With rev-vdW-DF2, we obtain for Cd3Sn2Te5 (space group C2/m) (remark: doubtful: it includes the strain energy of another functional's geometry) a ΔE_f of -0.30 eV/atom.
Calculations on KLaSSe2Sr (space group Cmcm) with hybrid DFT (HSE06) yield a ΔE_f of -1.87 eV/atom.
With DFT (r2SCAN), we obtain for Sn3CdSSe3 (space group R3m) a ΔE_f of -0.46 eV/atom.
With r²SCAN+D3(BJ), we obtain for BiSbTe3 (space group P2/m) a ΔE_f of -0.20 eV/atom.
Calculations on Ba4YLu3O10 (space group C2) with DFT (PBEsol) yield a ΔE_f of -3.17 eV/atom.
Calculations on Sn2Ge2Se2STe (space group Pm) with rev-vdW-DF2 yield a ΔE_f of -0.33 eV/atom.
With DFT (r2SCAN), we obtain for Ag5AuZn4 (space group C2) a ΔE_f of -0.06 eV/atom.
Calculations on AlBaGa3 (space group I4mm) with hybrid DFT (HSE06) yield a ΔE_f of -0.44 eV/atom.